shorted BaTiO₃ FeCAP (P4mm phase, (001) orientation) with RuO₂-terminated SrRuO₃(001) on both sides, 9 cation planes thick, ending in BaO, cubic perovskite SrRuO3 strained to fit the film, abrupt single-domain model, polarity named as it started, planes counted from the interface that the polarization points away from | r2SCAN+rVV10 (remark: not checked against measurements; the film lost most of its polarization as it relaxed) | polar cation–anion offset (out of plane, cation plane no. 7) 0.01 Å | polar cation–anion offset (out of plane, cation plane no. 8) 0.00 Å | polar cation–anion offset (out of plane, cation plane no. 9) 0.04 Å